DFT results

DFT (PBEsol) predicts that FeNb₂ [#47] has a net magnetic moment μ of 0.27 μB per atom.